r2SCAN+rVV10 predicts that KPdIO$_{6}$ (space group P312, trigonal) has a max. Brillouin FOM (n⁷p²/ρv) of 235 10⁻⁹ m² s/kg, a pressure coefficient of the mean refractive index of 7.90 10⁻³ per GPa, a max. stress optical coefficient (SOC) of 22.88 per TPa and a largest longitudinal-mode acousto-optic figure of merit of 10.78 10⁻¹⁵ s³/kg.

DFT-r2SCAN predicts that CeReN$_{3}$ (space group Pm$\bar{3}$m, cubic) (remark: the magnetic order is undecided) has a magnetization M of 0.00 Bohr magnetons per atom.

DFT-r2SCAN gives NiSeS (space group P2$_{1}$3, cubic) a magnetization M of 0.00 Bohr magnetons per atom.

DFT-r2SCAN predicts that CsTlH (space group R$\bar{3}$m, rhombohedral) has a volume per atom of 33.1 Å^3/atom.